First-principles data

When substitutional ruthenium on the indium site (site 4 of 4) in In4Sb3As (space group P3m1, no. 156) (substituted fraction x = 1/16) is calculated with PET-OMat-S (machine-learned potential), the substitution energy E_sub is 1.95 eV. We ran RPBE on substitutional germanium on the aluminum site in Al2Zn (space group Immm, no. 71) (substituted fraction x = 1/18) (remark: doubtful: it includes the strain energy of another functional's geometry) and found that its substitution energy E_sub is 0.37 eV. We ran PET-OMat-S (machine-learned potential) on S substituting for N in rock-salt ZrN (space group Fm-3m) (1 in 16) and found that its substitution energy E_sub is 2.21 eV. We ran SevenNet-l3i5 (machine-learned potential) on a platinum substitutional in bcc Fe (space group Im-3m, no. 229) (substituted fraction x = 1/32) and found that its substitution energy E_sub is -1.42 eV.